DFT results

Formula & Symmetry & System & expt. & Method & Remark & Result \\
\hline
Ti$_{3}$VC$_{2}$Ga$_{2}$ & P3m1 & - & - & PBEsol & doubtful & electron-phonon coupling constant λ 0.382 \\
fluorite-type cobalt disilicide & - & +2% biaxial strain in the (110) plane & - & PBEsol & - & electron-phonon coupling constant λ 0.424; electron mean free path at 300 K 9.484 nm \\
α-aluminum & - & - & electron–phonon coupling constant 0.38 (by McMillan's formula) & r²SCAN & - & electron-phonon coupling constant λ 0.391; electron mean free path at 300 K 26.44 nm \\
Sc6Al2CN & Fm-3m & - & - & r²SCAN & - & electron-phonon coupling constant λ 0.104; electron mean free path at 300 K 14.55 nm \\
Ti2Al5 & C2/m & - & - & PBEsol & - & electron-phonon coupling constant λ 0.275; electron mean free path at 300 K 5.634 nm \\
SrPdZn$_{2}$In & Imm2 & - & - & r²SCAN & - & electron-phonon coupling constant λ 0.599; electron mean free path at 300 K 6.138 nm \\
TaTiMo$_{2}$ & Cmmm & on the lattice of TaWMo2 & - & r²SCAN & - & electron-phonon coupling constant λ 0.888; electron mean free path at 300 K 3.752 nm \\
PtPdAl$_{2}$ & Fm-3m & - & - & PBEsol & doubtful: two programs disagree under PBEsol & electron-phonon coupling constant λ 0.655 \\
YScAgIn & F-43m & - & - & r²SCAN & - & electron-phonon coupling constant λ 0.343; electron mean free path at 300 K 4.428 nm \\
TiCu2Ga & Fm-3m & - & - & r²SCAN & - & electron-phonon coupling constant λ 0.323; electron mean free path at 300 K 6.483 nm \\
PtZnIn & F-43m & - & - & r²SCAN & doubtful: two programs disagree under PBEsol & electron-phonon coupling constant λ 0.447 \\
LaAuZn$_{2}$Si & Imm2 & on the lattice of LaAuZn2Ge & - & PBEsol & - & electron-phonon coupling constant λ 0.393; electron mean free path at 300 K 7.951 nm \\
ordered Hf$_{0.5}$Zr$_{1.5}$CN & Pmmm & on the lattice of HfTi3C2N2 & - & PBEsol & - & electron-phonon coupling constant λ 0.370; electron mean free path at 300 K 15.29 nm \\
beta-tin & - & +1.2% biaxial strain in the (100) plane & unstrained Sn (I41/amd): electron–phonon coupling constant 0.72 (tunnelling) & PBEsol & - & electron-phonon coupling constant λ 0.842; electron mean free path at 300 K 8.539 nm \\
CaLiAuAl & Cmc2$_{1}$ & on the lattice of CaMgAuAl & - & r²SCAN & - & electron-phonon coupling constant λ 0.349; electron mean free path at 300 K 8.015 nm \\
TiZrMoSi6 & P2 & - & - & r²SCAN & - & electron-phonon coupling constant λ 0.262; electron mean free path at 300 K 12.82 nm \\
PtAl$_{7}$ & Fmmm & - & - & PBEsol & - & electron-phonon coupling constant λ 0.588; electron mean free path at 300 K 8.253 nm \\
La4GaPS2 & P2/m & - & - & PBEsol & doubtful & electron-phonon coupling constant λ 0.222; electron mean free path at 300 K 6.979 nm \\
TiMoZnAl & Pmmm & on the lattice of TiMoAuAl & - & PBEsol & - & electron-phonon coupling constant λ 0.371; electron mean free path at 300 K 6.999 nm \\
HfNb$_{2}$Mo$_{3}$ & Cmmm & - & - & r²SCAN & - & electron-phonon coupling constant λ 0.702; electron mean free path at 300 K 5.741 nm \\
Ga$_{4}$N$_{3}$As & P3m1 & +3% biaxial strain in the (10-10) plane & - & PBEsol & - & electron-phonon coupling constant λ 0.452; electron mean free path at 300 K 10.32 nm \\
V3Ru & Pm-3n & on the lattice of V3Co & - & PBEsol & - & electron-phonon coupling constant λ 0.481; electron mean free path at 300 K 3.898 nm \\
L12 TaRh$_{3}$ & Pm-3m & - & - & r²SCAN & - & electron-phonon coupling constant λ 0.237; electron mean free path at 300 K 13.87 nm \\
Si5C & Imm2 & at 6 GPa & - & PBEsol & doubtful & electron-phonon coupling constant λ 0.229; electron mean free path at 300 K 11.75 nm \\